Formula, Space group, System, Method, Remark, ΔHf [eV/atom], measured
Y3InGaN5, #160, -, DFT-PBE, doubtful: it includes the strain energy of another functional's geometry, -0.9, -
Ga4I7, #166, -, PET-OMAD-S (machine-learned potential), -, -0.5, -
Sr2PbNbO6, #99, -, DFT-r2SCAN, -, -2.5, -
NbNiSi2, Pmm2, -, PET-OMat-S (machine-learned potential), -, -0.3, -
Pt2Re2Se7Te, #6, -, SevenNet-0 (machine-learned potential), doubtful: it includes the strain energy of another functional's geometry, -0.2, -
Ga3AlN3As, #160, -, MACE-MPA-0 (machine-learned potential), -, -0.5, -
Sc2I3Br3, #146, -, r²SCAN+D3(BJ), doubtful: it includes the strain energy of another functional's geometry, -1.9, -
Zr5C2N3, C2/m, -, revPBE, -, -1.5, -
Al2AsP, #187, -, PBE+D3(BJ), -, 0.1, -
LaBa2NbO6, P4/mmm, -, DFT-r2SCAN, -, -3.1, -
HfTi2C2N, P-3m1, -, PW91, doubtful: it includes the strain energy of another functional's geometry, -1.2, -
PdNiSn2, Pmc21, -, SevenNet-l3i5 (machine-learned potential), -, -0.4, -
Ge5C7, P3m1, -, MACE-MPA-0 (machine-learned potential), -, 0.8, -
BiPd, #14, -, DFT-PBE, -, -0.3, -
InPOF5, #12, -, DFT-PBE, doubtful: it includes the strain energy of another functional's geometry, -2.3, -
Li3SbO4, #139, -, DFT-r2SCAN, doubtful: it includes the strain energy of another functional's geometry, -2.0, -
In2O3, Pnma, -, DFT-PBEsol, doubtful: it includes the strain energy of another functional's geometry, -1.4, "In2O3 (cubic, Ia-3): formation enthalpy -925.79 kJ/mol (298.15 K)"
MnCo2NiB2, #8, -, DFT-PBEsol, -, -0.3, -
Sc4Al3N7, #166, "29% unlike-species pairs, R-3m ordering", DFT-r2SCAN, -, -1.8, -
Sn2Ge5Pb, #156, -, DFT-PBEsol, -, 0.1, -
FeNi3B4, #8, -, MACE-MPA-0 (machine-learned potential), -, -0.3, -
TiHf2NbO8, #65, -, MACE-MPA-0 (machine-learned potential), -, -3.3, -
In2NP, #187, -, PBE+D4, doubtful: it includes the strain energy of another functional's geometry, 0.7, -
Co3Ni3Cd2N2, Pmmm, -, DFT (LDA), doubtful: it includes the strain energy of another functional's geometry, -0.2, -
Sr3SnTiO7, #107, -, MACE-MPA-0 (machine-learned potential), -, -2.8, -
SnSiGe2, #115, -, DFT-PBE, -, 0.1, -
Ni2ZnC, Fm-3m, -, DFT-r2SCAN, -, 0.9, -
Mo4S3Se3Te2, #156, -, PBE+D3(BJ), -, -0.7, -
Ge4SSe2Te, #6, -, rev-vdW-DF2, -, -0.2, -
LiHNb2O6, #146, -, DFT-PBEsol, -, -2.3, -
GaAl3O6, #155, "38% unlike-species pairs, R32 ordering", DFT (LDA), doubtful: it includes the strain energy of another functional's geometry, -3.1, -
PtPd4RuSi3, #6, -, RPBE, -, -0.5, -